DFT results

According to DFT-PBEsol, CoPdB2 in Pmc21 has a bulk modulus of 261 GPa. According to DFT-PBEsol, tetragonal HfTiIr4Zn2 intermetallic in P4/mmm (P4/mmm ordering, 33% unlike pairs) has a density of states within about 0.4 eV of the Fermi level of 0.340 states/eV per atom and an energy relative to the P4/mmm order with 100% unlike pairs of 37.08 meV/atom. According to DFT-HSE06, trigonal La3BiSe2 (lanthanum bismuth selenide) in P-3m1 has a density of states within about 0.2 eV of the Fermi level of 0.365 states/eV per atom. According to DFT-r2SCAN, orthorhombic Cs3NbO4 (cesium niobium oxide) in Imm2 has a formation energy of -2.39 eV/atom. At the MACE-MPA-0 (machine-learned potential) level, a two-dimensional crystal of As2Se3 (+1.2% equibiaxial in-plane strain) (remark: without LO-TO splitting) shows a highest zone-center phonon frequency of 254 cm-1. At the DFT-HSE06 level, monoclinic Pb5SSe4 in C2/m ((001) biaxial strain, ε = +2%) shows a volume of 29.5 Å³/atom. At the DFT (LDA) level, trigonal Sn3PtS3Se5 in P3m1 (remark: doubtful: the gap is so narrow that the bands may be crossed or inverted) shows a theoretical band gap of 0.13 eV. At the CAM-B3LYP level, trigonal Ga5AlB2N8 in P3m1 (at a pressure of 3 GPa) shows a theoretical band gap of 7.29 eV. At the HSE06+BSE level, rhombohedral Ca2AuO2Cl in R-3m ((0001) biaxial strain, ε = +1%) shows a binding energy of the lowest direct exciton of 0.726 eV, an energy of the lowest bright exciton of 3.405 eV and a refractive index at 589 nm with excitons of 2.200. According to DFT (LDA), triclinic C12H14Cl4N4O2Pt in P-1 (at a pressure of 1.5 GPa) has a mean electron effective mass of 3.11 m_e. At the M06-HF level, triclinic C18H4I4N4S4 in P-1 shows a theoretical band gap of 7.19 eV. According to DFT-r2SCAN, triclinic GaAlB2As4 in P1 has a formation energy of -0.10 eV/atom. According to PET-OMat-S (machine-learned potential), Hf2MnRu3 in R-3m has a lowest optical phonon at the zone centre (negative if imaginary) of 59.95 cm⁻¹. According to DFT-r2SCAN, tetragonal Sc2HfTiRu2Co2 in P4mm (+2.25% shear, axes [001] and [110]) has a net magnetic moment of 0.10 μB/atom. At the DFT-r2SCAN level, hexagonal Ti4GaSn intermetallic in P-6m2 shows a density of states within about 0.2 eV of the Fermi level of 0.904 states/eV per atom. According to DFT-PBEsol, triclinic MnZnF4 (manganese zinc fluoride) in P-1 (remark: not the ground state) has a bulk modulus of 91 GPa. At the DFT-PBEsol level, trigonal CoNiIn2 intermetallic in P3m1 (with the lattice vectors of AgNiIn2) shows a mean distance to the nearest neighbour of 2.559 Å and a mean distance from the Co site to its 12 nearest neighbours of 2.855 Å. According to DFT-PBEsol, cubic MgCo6GaC2 (magnesium cobalt gallium carbide) in Fm-3m (uniaxially strained by +1.5% along [111]) has a volume of 10.2 Å³/atom. At the DFT-PBEsol level, rhombohedral Sc2TiBiO6 (scandium titanium bismuth oxide) in R3 shows a formation energy of -2.83 eV/atom. At the PBEsol+DMFT level, cubic MgCo3V4O12 (magnesium cobalt vanadium oxide) in Im-3 shows a largest lasting moment of a d shell in the paramagnet of 2.794 μB and a largest instantaneous moment of a d shell of 2.847 μB. At the r2SCAN+D3(BJ) level, monoclinic C5H8NO3PS in P21/c (at a pressure of 3 GPa) shows a lowest optical phonon at the zone centre (negative if imaginary) of 61.69 cm⁻¹. According to DFT-HSE06, monoclinic Sr3V2O8 (strontium vanadium oxide) in C2 has a theoretical smallest direct gap of 5.458 eV. In experiments on Sr3V2O8 (rhombohedral, R-3m), the optical gap is 3.85 eV (fundamental absorption boundary, optical absorption). At the DFT-HSE06 level, monoclinic La4GeAsTe2 in P2/m shows a theoretical band gap of 0.00 eV. At the DFT-r2SCAN level, Al shows a transverse speed of sound in a polycrystal of 4.010 km/s and an elastic Debye temperature of 530.0 K. Measurements on Al (Fm-3m) find a transverse speed of sound of 3.1 km/s (273 K) and a Debye temperature of 426 K (calorimetric).